Simulation summary

[r2SCAN+rVV10] Mn2Sr2BaO8 (R3m) (remark: doubtful: the cell and its end members may not have kept one structure): mixing energy relative to Ba3Mn2O8 and Sr3Mn2O8 in the R-3m structure = 18.06 meV/atom